Calculated properties

1. cubic InAs (space group F-43m, no. 216), boron interstitial, charge +1: r2SCAN minimum boron–arsenic separation r_min 1.84 Å, minimum boron–indium separation r_min 2.26 Å, B–In distance (2nd to 4th nearest In atoms) 3.22 Å